DFT results

With r2SCAN, harmonic, we obtain for NiErH<sub>3</sub> (space group Pm-3m) an ω<sub>upper</sub>/ω<sub>lower</sub> of the lowest phonon gap (r2SCAN, 1 if none) of 2.55, a highest phonon frequency calculated with r2SCAN of 1401 1/cm, a r2SCAN frequency of the lowest optical mode at Γ (negative values denote imaginary frequencies) of 96 1/cm and a hydrogen phonon band centre ω<sub>av</sub> from r2SCAN of 882 1/cm.
Calculations on Bi<sub>2</sub>LaLi<sub>3</sub> (space group P-3m1) with r2SCAN, harmonic yield an ω<sub>upper</sub>/ω<sub>lower</sub> of the lowest phonon gap (r2SCAN, 1 if none) of 1.3, a highest phonon frequency calculated with r2SCAN of 361 1/cm and a r2SCAN frequency of the lowest optical mode at Γ (negative values denote imaginary frequencies) of 63 1/cm.
With r2SCAN, harmonic, we obtain for BaLiSb (space group P6<sub>3</sub>/mmc) an ω<sub>upper</sub>/ω<sub>lower</sub> of the lowest phonon gap (r2SCAN, 1 if none) of 1.75, a highest phonon frequency calculated with r2SCAN of 341 1/cm and a r2SCAN frequency of the lowest optical mode at Γ (negative values denote imaginary frequencies) of 64 1/cm.
Calculations on LiKTe (space group P4/nmm) with r2SCAN, harmonic yield an ω<sub>upper</sub>/ω<sub>lower</sub> of the lowest phonon gap (r2SCAN, 1 if none) of 1.78, a highest phonon frequency calculated with r2SCAN of 343 1/cm and a r2SCAN frequency of the lowest optical mode at Γ (negative values denote imaginary frequencies) of 70 1/cm.